Calculated properties

According to PBEsol + Landauer transport, the bcc W Σ5 (310)[001] symmetrical tilt grain boundary containing H (interstitially segregated, 3.15 solute atoms per square nanometre) (remark: the same calculation in r2SCAN missed its lab check on pure metals' clean boundaries; may not be converged) has a segregation-induced change in GB specific resistance of 0 fΩ m², a Sharvin-corrected specific resistance of 1.03 fΩ m², an average electron reflection coefficient of 49.5 % and a ballistic Landauer conductance per unit area of 0.4807 ×10¹⁵ S/m².